First-principles data

Crystal	Theory	Remark	Result
ZrW₂(111) (Fd3̄m) on InSb(111)A (F4̄3m)	r2SCAN+rVV10	this method failed a lab check: work of separation	work of separation 3.05 J/m²
P-4m2 AlInAs2(001) [zincblende (100)] on I-42d ZnGeAs2(100), fit 3	HSE06	not checked against measurements	valence offset (film less substrate) -0.24 eV; conduction offset (film less substrate) 0.13 eV
Ba₂CaWO₆(001) (I4/m)/AlInP₂(100) (P4̄m2) [zincblende (110)] heterojunction	r2SCAN+rVV10 with HSE06 band edges	-	valence offset (film less substrate) -2.50 eV; conduction offset (film less substrate) -0.44 eV
HoMg(111) (Pm3̄m) on a Cs₂GeF₆(111) (Fm3̄m) substrate	r2SCAN+rVV10 with HSE06 band edges	this method failed a lab check: a barrier's change between two metals on one substrate; 4f levels left out	electron barrier 0.17 eV; hole barrier 8.63 eV
Pnma PtSi(101) on P-4m2 AlInAs2(100) [zincblende (110)]	r2SCAN+rVV10 with HSE06 band edges	this method failed a lab check: a barrier's change between two metals on one substrate	electron barrier 0.64 eV; hole barrier 0.76 eV
amorphous La0.5Ta0.5O1.71N0.19 on InGaAs2	r2SCAN with hybrid band edges	a learned potential made the glass; this method failed its lab check	electron barrier 2.532 eV; hole barrier 1.879 eV
Ca₂N on a c-BN(110) substrate	r2SCAN	-	interface energy 2.50 J/m²
La₂O₂Te(103) (I4/mmm)/CdS(110) (F4̄3m) heterojunction	r2SCAN+rVV10 with HSE06 band edges	-	valence offset (film less substrate) 1.10 eV; conduction offset (film less substrate) 1.61 eV